Simulation summary

LaMnO4Rh (space group P21, #4) was studied in r2SCAN+U, where its net spin moment equals 0.00 μ_B/atom.